Computed values

DFT-HSE06 gives an O vacancy capturing one H in amorphous In-Zn-O (In:Zn = 1:5) (mean over sites) (remark: a learned potential made the glass; not checked against measurements; the RPA puts such levels lower in energy; leaves out sites that trap nothing, so probably too deep for the whole film; some of its traps are shallow in r2SCAN, and may ionise in a larger cell) a charge-state transition level (+/-) under the CBM of -0.85 eV and an energy separation EC − ET for the +1/-1 transition, each charge state having made any downhill hop of -0.90 eV.
RPBE//rev-vdW-DF2 predicts that CH₃O on HfN(100) with mixed Hf/N termination (1.03 nm² cell) (remark: not checked against measurements; the program warned about an electronic state) has an average formation energy per adsorbate at a coverage of 1.0 nm⁻², relative to gas-phase CH₄, H₂O and H₂ of -0.25 eV, an average formation energy per adsorbate at a coverage of 7.8 nm⁻², relative to gas-phase CH₄, H₂O and H₂ of -0.15 eV, an average formation energy per adsorbate at a coverage of 8.8 nm⁻², relative to gas-phase CH₄, H₂O and H₂ of -0.06 eV and an average formation energy per adsorbate at a coverage of 9.7 nm⁻², relative to gas-phase CH₄, H₂O and H₂ of 0.15 eV.
transition-state theory on rev-vdW-DF2//r²SCAN+rVV10 predicts that the reaction MoCl5 → MoCl4* + Cl* at a full inhibitor layer of butanal (bound by butanal → C4H7O* + ½ H2; 3.8 per nm²) on clean ruthenium (0001) surface (1.57 nm² cell, gas at 10 Pa) (remark: not checked against measurements; a higher saddle may lie on the way; from a constrained structure, not a true saddle; the adsorbed precursor is ionized, so this holds only at about one per cell; the inhibitors move aside, over an unknown barrier; the top may be a constrained point on the way into the layer; with estimated vibrations) has a base-10 logarithm of the unimolecular rate constant from the adsorbed state in s⁻¹ at 400 °C of 10.7.
LAK on r²SCAN geometries predicts that an O atom (bonded to 4 In; 2.82 Å from the defect) at interstitial H (charge -1; as a hydroxyl; nearest metals Zn at 2.5 Å, Zn at 2.6 Å, In at 2.6 Å, In at 2.6 Å and In at 2.8 Å) in amorphous In-Zn-O with In:Zn = 2:1 (remark: such values missed their lab check; a learned potential made the glass; it may ionize in a larger cell; metals trap two of the electrons, and in HSE06 such forms are almost never as stable as charge +1; includes a lasting rearrangement of the glass) has an oxygen-17 quadrupolar coupling C_Q of 1.72 MHz.
transition-state theory on optB88-vdW//r²SCAN+rVV10 gives Mo(CO)6 adsorbed on a full inhibitor layer of butylamine (bound by BuNH2 + OH* → C4H10N* + H2O; 3.6 per nm²), less one molecule per cell, on OH-terminated amorphous Al₂O₃ (7.2 OH nm⁻²) (1.11 nm² cell) (remark: not checked against measurements; one patch of a glass that a learned potential made; the slab has a lower form; with estimated vibrations) an Arrhenius desorption activation energy of the intact molecule at 250 °C of 0.74 eV, a common logarithm of k_des in s⁻¹ for the molecularly adsorbed species leaving intact at 150 °C of 7.6, a common logarithm of k_des in s⁻¹ for the molecularly adsorbed species leaving intact at 250 °C of 9.3 and a common logarithm of k_des in s⁻¹ for the molecularly adsorbed species leaving intact at 350 °C of 10.4.
ωB97M-V/SMD//B3LYP-D4 gives aqueous-phase scission of the germanium–oxygen bond in Ge(OH)₃-OGeH₃ (a molecular model for GeO₂) by HCl (3 further explicit waters, etchant at 1 mol/L, its parts already together, associative path) (remark: this method missed its lab check) a Gibbs free energy of the reactant complex relative to the separated reactants at 25 °C of 9.9 kJ mol⁻¹, a free energy of TS1 (Ge–Cl formation with H transfer) relative to the isolated reactants at 25 °C of 12.6 kJ mol⁻¹, a ΔG(INT) vs. separated reactants (adduct, 25 °C) of 10.1 kJ mol⁻¹, a Gibbs free energy of TS2 (Ge–O bond cleavage) relative to the separated reactants at 25 °C of 25.6 kJ mol⁻¹ and a ΔG(separated reactants → product complex) at 25 °C of 16.6 kJ mol⁻¹.
PBEsol on r²SCAN+rVV10 geometries gives a free-standing (001) slab of monoclinic (P21/c) HfO₂ with 6 cation layers (2×1 cell, bare, doped with 1 Si for Hf per 53 Å² cell, dopants in the outermost cation layer) (remark: not checked against measurements; includes a lasting rearrangement of the host) a solution energy with α-cristobalite consumed and monoclinic HfO₂ released of -0.440 eV per Si and a doping-induced shift of the dopant-side vacuum level relative to the far-side vacuum level of 0.76 eV.
r²SCAN with HSE06 band edges gives copper at an interstitial site in cubic scandia (in the growth that favours it most, with chemical potentials relative to the elements of 0 eV for Cu) (remark: a lower state may be missing; not checked against measurements) a formation energy at the VBM for charge state +3 of -2.45 eV, a formation energy at the VBM for charge state +2 of -1.64 eV, a formation energy at the VBM for charge state +1 of 0.14 eV and a defect formation energy at mid-gap of 2.99 eV.
DFT-r2SCAN gives a Ga atom (neighbours O at 1.84, 1.88, 1.88 and 1.90 Å; nearest metal Ga at 3.07 Å; 4.72 Å from the defect) at an O vacancy (charge +1; the missing O was bonded to 3 Ga; nearest metals Ga at 1.8 Å, Ga at 2.5 Å, Ga at 2.7 Å, In at 3.0 Å and Ga at 3.3 Å) in amorphous In-Ga-O with In:Ga = 1:1 (remark: not checked against measurements; a learned potential made the glass; it may ionize in a larger cell; this method's Ga and In couplings were 30 to 70% too small in two measured radicals; the isotropic part lacks core polarization; this form is never the stable one in HSE06) an a_iso for ⁶⁹Ga of 158 MHz, a ⁶⁹Ga hyperfine tensor principal component with the smallest absolute value of 155 MHz, a ⁶⁹Ga hyperfine principal value (intermediate in magnitude) of 155 MHz and a ⁶⁹Ga HFC tensor principal value of greatest magnitude of 165 MHz.
HSE06 ΔSCF on r²SCAN+rVV10 geometries gives a C atom (bonded to 3 H and N; one of 2 alike) of intact adsorbed 1,3-dimethylimidazol-2-ylidene on H-terminated Si₀.₅Ge₀.₅(100)-(2×1) (one H per dimer atom) (coverage 0.82 per nm²) (remark: not checked against measurements; one random arrangement of the alloy; at best metastable, as a reacted form is lower; a bond of the surface opens) a core-level C 1s binding-energy shift (relative to C bonded to 3 H and N in gaseous IMe) of -0.07 eV.
DFT-HSE06 gives an antimony atom occupying a zirconium lattice site in ordered Hf₀.₅Zr₀.₅O₂ [No. 65] a closest antimony–oxygen distance, charge state +1 of 1.99 angstrom, a displacement of Sb from the lattice site in charge state +1 of 0.01 angstrom, a closest antimony–oxygen distance, charge state -1 of 2.21 angstrom and a displacement of Sb from the lattice site in charge state -1 of 0.00 angstrom.
unimolecular rate theory on ωB97M(2)//PBE0-D3(BJ) gives gaseous Al(MeCp)(CH3)2 (10 Pa in 100 Pa of N2) (remark: the same calculation in ωB97M-V missed its lab check on main-group rates) a log10(k_max / s⁻¹) for total one-step unimolecular decomposition at 100 °C, with k_max an upper bound of -14.1, a log10(k_max / s⁻¹) for total one-step unimolecular decomposition at 200 °C, with k_max an upper bound of -8.4, a log10(k_max / s⁻¹) for total one-step unimolecular decomposition at 300 °C, with k_max an upper bound of -4.6, a log10(k_max / s⁻¹) for total one-step unimolecular decomposition at 400 °C, with k_max an upper bound of -1.9 and a T at which k_uni,max = 0.01 s⁻¹ (upper bound, all one-step unimolecular decomposition channels) of 395 °C.
B2GP-PLYP-D3(BJ)//ωB97X-D3(BJ) predicts that the electron-induced heterolytic cleavage SnClBr → SnBr⁺ + Cl⁻ in the gas phase (remark: not checked against measurements) has a thermochemical threshold Eth(0 K) of 7.41 eV.
RPBE//r²SCAN+rVV10 gives the ligand transfer F* + HBr → Br* + HF, which hands Br to a top Zr atom (originally bonded to 5 F and 3 O) on surface-fluorinated monoclinic ZrO₂(1̄11) (F coverage: 18.0 atoms/nm²) (1.33 nm² cell) (remark: not checked against measurements; the starting site has a lower form; the surface is metastable, as it has a lower form) an adsorption energy of the unreacted molecule (negative = exothermic) of 0.26 eV.
r²SCAN on r²SCAN+rVV10 geometries gives a C atom (bonded to 3 H and N; one of 2 alike) of intact adsorbed SiMe3(NMe2) on bare AlN(10-10) (coverage 1.08 per nm²) (remark: at best metastable, as a reacted form is lower) a ground-state Bader charge of C of 0.24 e, a Bader atomic charge q(C) in the core-hole final state, hole charge counted of -0.83 e, an increase in the adsorbate's Bader electron population with the core hole (an overestimate of the charge transfer) of 0.14 and a spread of initial-state C 1s binding-energy shifts over like sites (maximum minus minimum) of 0.12 eV.
rev-vdW-DF2 gives interstitial Ni inside the layer in free-standing monolayer 2H-WSe2 (remark: the same atoms are lower as another defect; such values missed their lab check) a charge-state transition level (0/-) referenced to the VBM of 1.72 eV, a charge-state transition level (0/-) under the CBM of -0.12 eV and a (0/-1) charge transition level relative to the vacuum level of -3.60 eV.